DFT results

Calculations on Ba substituting for Sr in Sr (space group Fm-3m) (1 in 27) with r²SCAN+rVV10 (remark: doubtful: it includes the strain energy of another functional's geometry) yield a substitution energy of 0.03 eV.
With GGA-PBEsol, we obtain for a silicon dopant on an arsenic site (Si<sub>As</sub>) (site 3 of 4) in Ga<sub>5</sub>As<sub>4</sub>Sb (space group Cm) (substituted fraction x = 1/12) (remark: doubtful) a substitution energy of 1.06 eV.
With TPSS, we obtain for a tin dopant on an indium site (Sn<sub>In</sub>) (next to 4 P) in In<sub>2</sub>Al<sub>3</sub>P<sub>4</sub>As (space group R3m) (substituted fraction x = 1/8) (remark: doubtful: it includes the strain energy of another functional's geometry) a substitution energy of 1.14 eV.
Calculations on a tantalum dopant on a hafnium site (Ta<sub>Hf</sub>) in WHfSTe<sub>3</sub> (space group P3m1) (substituted fraction x = 1/4) with rev-vdW-DF2 yield a substitution energy of 1.18 eV.
With GGA-PBEsol, we obtain for a magnesium dopant on a calcium site (Mg<sub>Ca</sub>) in novgorodovaite (CaCH<sub>2</sub>O<sub>3</sub>Cl) (substituted fraction x = 1/4) a substitution energy of 2.01 eV.
Calculations on a bromine dopant on a sulfur site (Br<sub>S</sub>) in a sheet of WSSe (substituted fraction x = 1/12) with revTPSS (remark: doubtful: it includes the strain energy of another functional's geometry) yield a substitution energy of 1.98 eV.
With r²SCAN+rVV10, we obtain for an aluminum dopant on a silicon site (Al<sub>Si</sub>) in Ge<sub>7</sub>Si (space group Pmn2<sub>1</sub>) (substituted fraction x = 1/4) a substitution energy of 0.17 eV.
Calculations on a platinum dopant on a nickel site (Pt<sub>Ni</sub>) in NiCoSi<sub>4</sub> (space group R-3m) (substituted fraction x = 1/4) with PET-OMat-S (machine-learned potential) yield a substitution energy of -0.04 eV.
Calculations on a cadmium dopant on an aluminum site (Cd<sub>Al</sub>) (site 1 of 2) in hexagonal tungsten bronze-type aluminium fluoride (substituted fraction x = 1/6) with PBEsol+D3(BJ) (remark: doubtful: it includes the strain energy of another functional's geometry) yield a substitution energy of 9.11 eV.
With GGA-PBEsol, we obtain for a molybdenum dopant on a niobium site (Mo<sub>Nb</sub>) in C11b niobium disilicide (space group I4/mmm) (substituted fraction x = 1/9) a substitution energy of -0.16 eV.
With MACE-MPA-0 (machine-learned potential), we obtain for As substituting for Si in Pd2Ni2SiGe3 (space group Pm) (1 in 4) a substitution energy of 0.41 eV.
With rev-vdW-DF2, we obtain for Pb substituting for Ga (site 1 of 3) in InGa3Te4 (space group P3m1) (1 in 12) (remark: doubtful: it includes the strain energy of another functional's geometry) a substitution energy of 1.08 eV.
Calculations on a tin dopant on an indium site (Sn<sub>In</sub>) in In<sub>2</sub>GaAl<sub>2</sub>Sb<sub>5</sub> (space group Cm) (substituted fraction x = 1/6) with GGA-PBEsol yield a substitution energy of 0.71 eV.
Calculations on a molybdenum dopant on a zirconium site (Mo<sub>Zr</sub>) in HfZr (space group P-6m2) (substituted fraction x = 1/18) with PET-OMat-S (machine-learned potential) yield a substitution energy of 1.10 eV.
Calculations on an aluminum dopant on a titanium site (Al<sub>Ti</sub>) in 1T-titanium diselenide (space group P-3m1) (substituted fraction x = 1/9) with r²SCAN+rVV10 yield a substitution energy of 1.98 eV.
With GGA-PBEsol, we obtain for Hf substituting for W in WMo2C3 (space group P-6m2) (1 in 4) (remark: doubtful: it includes the strain energy of another functional's geometry) a substitution energy of 0.64 eV.
With SevenNet-l3i5 (machine-learned potential), we obtain for a silver dopant on a nickel site (Ag<sub>Ni</sub>) (site 2 of 3) in Ni<sub>3</sub>PtSi<sub>4</sub> (space group Pm) (substituted fraction x = 1/12) a substitution energy of 2.41 eV.
Calculations on Si substituting for Al in LaYAl2O6 (space group R32) (1 in 8) with GGA-PBEsol yield a substitution energy of 3.29 eV.
With r²SCAN, we obtain for a nickel dopant on a copper site (Ni<sub>Cu</sub>) in CuBiOTe (space group P4/nmm) (substituted fraction x = 1/8) (remark: doubtful: it includes the strain energy of another functional's geometry) a substitution energy of 0.43 eV.
With GGA-PBE, we obtain for a bismuth dopant on a tin site (Bi<sub>Sn</sub>) in Cu<sub>2</sub>FeSnS<sub>4</sub> (copper iron tin sulfide) (space group Fmm2) (substituted fraction x = 1/4) (remark: doubtful: it includes the strain energy of another functional's geometry) a substitution energy of 0.60 eV.
With GGA-PBE, we obtain for a gallium dopant on an aluminum site (Ga<sub>Al</sub>) in In<sub>2</sub>AlSb<sub>3</sub> (space group I-4m2) (substituted fraction x = 1/5) (remark: doubtful: it includes the strain energy of another functional's geometry) a substitution energy of 0.07 eV.
With PET-OMAD-S (machine-learned potential), we obtain for a lithium dopant on a silver site (Li<sub>Ag</sub>) in AgMg<sub>2</sub>GaS<sub>4</sub> (space group Pmn2<sub>1</sub>) (substituted fraction x = 1/4) a substitution energy of -2.04 eV.
Calculations on a boron dopant on a carbon site (B<sub>C</sub>) in HfZr<sub>2</sub>CN<sub>2</sub> (space group P-3m1) (substituted fraction x = 1/4) with GGA-PBEsol yield a substitution energy of 0.95 eV.
Calculations on a manganese dopant on a titanium site (Mn<sub>Ti</sub>) in TiNbCN (space group R3m) (substituted fraction x = 1/7) with r²SCAN (remark: doubtful: it includes the strain energy of another functional's geometry) yield a substitution energy of 3.54 eV.
Calculations on Cd substituting for Ga in Ti2GaAs3 (space group P-6m2) (1 in 4) with GGA-PBEsol (remark: doubtful: it includes the strain energy of another functional's geometry) yield a substitution energy of -0.37 eV.
Calculations on a lead dopant on an indium site (Pb<sub>In</sub>) (site 2 of 4) in In<sub>4</sub>Ga<sub>3</sub>AlN<sub>8</sub> (space group P3m1) (substituted fraction x = 1/12) with MACE-MPA-0 (machine-learned potential) yield a substitution energy of 1.87 eV.
With vdW-DF, we obtain for a carbon dopant on a nitrogen site (C<sub>N</sub>) (site 7 of 8) in GeSi<sub>5</sub>N<sub>8</sub> (space group Pm) (substituted fraction x = 1/16) (remark: doubtful: it includes the strain energy of another functional's geometry) a substitution energy of 3.21 eV.
With SevenNet-l3i5 (machine-learned potential), we obtain for a tin dopant on a gallium site (Sn<sub>Ga</sub>) (site 2 of 2) in InGa<sub>2</sub>AlAs<sub>4</sub> (space group P1) (substituted fraction x = 1/8) a substitution energy of 0.78 eV.
Calculations on a tin dopant on an aluminum site (Sn<sub>Al</sub>) in NiAl (nickel monoaluminide) (space group R-3m) (substituted fraction x = 1/16) with PET-OMAD-S (machine-learned potential) yield a substitution energy of 1.13 eV.
Calculations on a boron dopant on a silicon site (B<sub>Si</sub>) in MgZnSiO<sub>4</sub> (space group Imma) (substituted fraction x = 1/8) with r²SCAN yield a substitution energy of 3.95 eV.
With GGA-PBEsol, we obtain for Cu substituting for Co (site 1 of 2) in Co3NiSi8 (space group Pmmm) (1 in 6) a substitution energy of 1.57 eV.
With SevenNet-l3i5 (machine-learned potential), we obtain for a lead dopant on a scandium site (Pb<sub>Sc</sub>) in ScTiN<sub>2</sub> (space group P4/mmm) (substituted fraction x = 1/8) a substitution energy of 8.01 eV.